Calculated properties

[r²SCAN] rearranged form of bare monoclinic HfO2(001), then modified (added HCl: 2.8 per nm²), recoil ejection of HfCl from the surface, kick along the outward normal to the group HfCl as a whole, which has 5 Hf-O bonds to the surface and whose Hf lies 2.05 Å below the highest atom, 1.06 nm² cell at 0 K: mean length of its Hf-O bonds to the surface (before the kick) = 2.12 Å, Hf-Cl bond length within the group (before the kick) = 2.44 Å, total Bader charge of the group (before the kick) = 1.89 e, Bader charge of the kicked Hf (before the kick) = 2.55 e, mean Bader charge of the O bonded to it (before the kick) = -1.29 e